Simulation summary

rev-vdW-DF2 predicts that a neutral F vacancy (site 1 of 2) in CsPd2F5 (C2/c) (32-atom cell) has a density of states within about 0.4 eV of the Fermi energy of 0.348 states/eV per atom.

HSEsol predicts that Al4ScY3 (110) (P4/mmm) (slab thickness = 12.4 Å) (remark: doubtful: it includes the strain energy of another functional's geometry) has a surface energy of 1.30 J/m^2.

r2SCAN gives the (010) surface of NbV2W3Mo6 (Cmmm) (9.4 Å film) an average nearest-neighbour interatomic distance of 2.575 Å, a film thickness t from the outermost nuclear positions of 7.778 Å and a shortest nearest-neighbor distance of 2.440 Å.

MS-B86bl predicts that AgPd8 (C2/m) has a density of states within about 0.4 eV of the Fermi energy of 1.550 states/eV per atom.